DFT results

Task: estimate the DFT-r2SCAN result for CaLaNi2Pt6B2 (space group Cmmm) (remark: metallic, and in good metals electrons carry most of the heat).
Answer: Pugh's ratio B/G 2.28, longitudinal wave velocity 4.52 km s⁻¹, shear sound velocity 2.38 km s⁻¹, average speed of sound 2.66 km s⁻¹, Debye characteristic temperature 317 K and amorphous limit of the lattice thermal conductivity 0.83 W/m-K

Q: What does r2SCAN+rVV10 give for K5PaS5 (space group C2/m)?
A: The average partial charge on potassium by Bader partitioning is 0.80 e, the average partial charge on protactinium by Bader partitioning is 2.37 e and the average partial charge on sulfur by Bader partitioning is -1.27 e.

Q: What does DFT-r2SCAN give for ZrPd7Au4 (space group P-1)?
A: The bulk resistivity times mean free path along the axis where the product is largest is 22.9 ×10⁻¹⁶ Ω m².

Task: estimate the r2SCAN + spin-orbit coupling result for CdInBr2F (space group P21/m).
Answer: valence-band spin splitting 0.00 meV, coefficient α of the SOC-induced valence-band spin splitting 0.00 eV Å, conduction band spin-splitting energy 0.00 meV and coefficient α of the linear-in-k spin splitting in the conduction band 0.00 eV Å

Task: estimate the DFT-r2SCAN result for BiCoS (space group P213).
Answer: me* 2.60 m_0

Task: estimate the r2SCAN+U result for NiSc2SnO6 (space group R3).
Answer: 3d-projected electron count per Ni site in the occupied bands 8.2, normalized first moment of the occupied Ni 3d projected density of states about the VBM -2.23 eV, 3d-projected electron count per Sc site in the occupied bands 1.2, normalized first moment of the occupied Sc 3d projected density of states about the VBM -2.67 eV, 5s-projected electron count per Sn site in the occupied bands 0.6 and normalized first moment of the occupied Sn 5s projected density of states about the VBM -6.35 eV

Task: estimate the DFT-r2SCAN result for Cu5GaAl2 (space group I4/mmm).
Answer: 3p-projected electron count per Al site in the occupied bands 2.6 and occupied Al 3p band center relative to the Fermi level -4.64 eV

Task: estimate the DFT-r2SCAN result for TiPd4Al5 (space group P4/mmm).
Answer: interband imaginary permittivity ε″ at 3 eV 8.2 and interband imaginary permittivity ε″ at 5 eV 6.1